Calculations on the substitution of F⁻ for H2O in [CoF(H2O)5]⁺ to form [CoF2(H2O)4] in aqueous solution with r2SCAN-D4/SMD//B3LYP-D4 with 12 explicit outer waters (remark: the same calculation in ωB97M-V/SMD missed its lab check; the method's mean absolute error on like measurements is 1.9 log units) yield a log10 of the stability constant at 25 °C of -2.0. With PBEsol, we obtain for the band of the scissor of NH2 bonded to Si (7 modes per cell) at the reacting site before the step N-H* + MoF6 → N-MoF5* + HF on β-Si3N4(0001) with 6.0 NH2 and 6.0 NH per nm² (1.5 nm² cell) (remark: such values missed their lab check in r2SCAN+rVV10) an intensity-weighted average harmonic wavenumber of 1446 1/cm. Calculations on the elementary step COOH* → CO2* + H* on the Ni-terminated (100) surface of δ-Ni2Si (axes b < a < c) with rev-vdW-DF2 yield a breaking O-H bond distance at the TS of 1.39 Å, a magnitude of the imaginary vibrational wavenumber at the saddle point, slab kept rigid of 1223 1/cm, a net atomic Bader charges summed over the adsorbate in the transition state of -0.35 e and an E_ZPE(TS) − E_ZPE(IS) of -0.21 eV. Calculations on a free-standing (001) film of 5 cation layers cut from α-PbO2-type (Pbcn) TiO2 (indexed on a 4.5 × 5.5 × 4.9 Å cell, bare) with LDA on r2SCAN+rVV10 geometries (remark: not checked against measurements; these methods wrongly put other TiO2 phases below rutile) yield a relative energy with respect to the bulk rutile phase (P42/mnm) of 429.9 meV per cation and an E_rel of the parent bulk (ref. bulk rutile, P42/mnm) of -28.2 meV per cation. With r2SCAN+rVV10, we obtain for the H2O/monoclinic HfO2(-111) adsorption system, bare surface (0.76 intact molecules per nm²) (remark: at best metastable, as a reacted form is lower in r2SCAN+rVV10) a slab deformation energy of 0.44 eV, an energy cost of distorting the adsorbate from its free geometry to its adsorbed geometry of 0.25 eV, an E_int between the deformed adsorbate and surface of -2.14 eV, a nonlocal dispersion contribution to the adsorption energy of -0.16 eV, a ΔZPE_ads of 0.08 eV and a harmonic wavenumber of the highest-frequency adsorbate mode of 3812 1/cm. Calculations on the initially clean α-Al2O3(0001) surface after adsorption of 0.7 HBr molecules per nm² (1.37 nm^2 surface supercell) with r2SCAN+rVV10 (remark: from a provisional projection) yield a mean Br-Al ICOHP for added Br bonded to 1 Al of -7.01 eV and an ICOBI_avg (Br–Al) for added Br with 1 Br–Al bonds of 0.91. With optB88-vdW//rev-vdW-DF2, we obtain for loss of one O atom from adsorbed CH3CCHC(CH2)O to the surface, forming CH3CCHCCH2* and O*, on Si-terminated NiSi2(111) (remark: not checked against measurements) a reaction energy with each species adsorbed separately of 0.04 eV. Calculations on tetrakis(dimethylamido)hafnium adsorbed on AlN(0001) with a mixed 3:1 NH2:NH3 termination, one group on every top Al atom (simulation cell cross-section 1.00 nm²) with optB88-vdW//r2SCAN+rVV10 (remark: not checked against measurements; the polar slab has an unscreened field) yield an adsorption energy of the intact molecule, negative when bound of -0.98 eV. With ωB97M-V/SMD//B3LYP-D4, we obtain for the aqueous cleavage of the P-O bond of PO(OH)2-OSi(OH)3 (a cluster model of phosphosilicate glass) by F⁻ (3 additional explicit H₂O, etchant at 1 mol L⁻¹, associative reaction path) (remark: this method missed its lab check) a gas-phase electronic component of the free-energy barrier at 25 °C of 87.2 kJ mol⁻¹, an implicit solvation contribution to the free energy barrier at 25 °C of 19.1 kJ mol⁻¹, a ΔZPE‡ at 25 °C of 2.6 kJ mol⁻¹, a thermal enthalpy term in the activation free energy at 25 °C of -0.1 kJ mol⁻¹ and a −TΔ‡S (25 °C) of 0.3 kJ mol⁻¹. With LAK with a full core hole on r2SCAN geometries, we obtain for an O atom (neighbours Zn at 1.97 Å (which has 4 O), In at 2.13 Å (6 O), Ga at 2.15 Å (5 O), In at 2.21 Å (5 O)) in non-crystalline In–Ga–Zn oxide with [In]:[Ga]:[Zn] = 10:1:1 (melt-quench model no. 2, without defects, 1 eV smearing, energy calibration from the experimental ZnO peak position) (remark: not checked against measurements; a learned potential made the glass) an O K-edge absorption cross section at the 1st of 2 peaks of 1.01 Mb and an absolute height of the 2nd of 2 peaks in the oxygen K-edge absorption spectrum of 0.80 Mb. With ωB97M-V//ωB97X-D3(BJ), we obtain for the vapor-phase conversion of RuCl4 into RuH(NH2)Cl4 via NH3 oxidative addition (remark: this method missed its lab check on transition metals' reaction enthalpies; a ground state's spin is unsure; spin-contaminated; a species has a lower, rearranged form; a species is a high-lying triplet, not what would really form) a H(products) − H(reactants) at 298 K of 184.0 kJ mol⁻¹, a free enthalpy of reaction ΔrG at 100 °C and 1 bar of 232.9 kJ mol⁻¹, a free enthalpy of reaction ΔrG at 200 °C and 1 bar of 245.2 kJ mol⁻¹, a free enthalpy of reaction ΔrG at 300 °C and 1 bar of 257.0 kJ mol⁻¹ and a free enthalpy of reaction ΔrG at 400 °C and 1 bar of 268.4 kJ mol⁻¹. With HSE06 on r2SCAN geometries, we obtain for an O atom (neighbours In at 2.08 Å (which has 4 O), In at 2.19 Å (4 O), In at 2.24 Å (5 O), In at 2.29 Å (7 O); 2.55 Å from the defect) at an O vacancy (charge 0; the missing O was bonded to 3 In; nearest metals In at 1.8 Å, In at 1.8 Å, In at 2.5 Å, In at 3.4 Å and In at 3.7 Å) in In2O3 in the amorphous state (remark: such values missed their lab check; a learned potential made the glass) a ¹⁷O quadrupolar coupling constant C_Q of -3.56 MHz and an EFG asymmetry parameter η of 0.50.